We ran rVV10 on a two-dimensional structure of TiSn$_4$S$_9$Se (Cm) (2 layers) and found that its ionization potential is 6.19 eV. When the (010) surface of SrAu2SnSe4 (I222) (7.9 Å film) is calculated with hybrid DFT (HSE06), the ionization potential is 6.12 eV. We ran DFT (r2SCAN) on the (110) surface of Al2GeSe (I-42d) (8.1 Å film) and found that its ionization potential is 5.20 eV. We ran N12-SX on the (11-20) surface plane of CsSnSbBr$_6$ (P312) (11.2 Å film) and found that its ionization potential is 6.69 eV. We ran WC on the (110) surface of AlNbO4 (C2/c) (8.6 Å film) and found that its ionization potential is 6.37 eV. We ran HSE06+D3(BJ) on a two-dimensional structure of HfZrS$_2$Se$_2$ (C2/m) (5 layers) and found that its ionization potential is 6.45 eV. When the (11-20) surface plane of CdZn$_4$S$_2$Se$_3$ (R3m) (6.0 Å film) is calculated with hybrid DFT (HSE06), the ionization potential is 6.41 eV. We ran DFT (r2SCAN) on the (010) surface plane of Y$_2$LuScO$_6$ (P2$_1$/c) (10.9 Å film) and found that its ionization potential is 5.60 eV.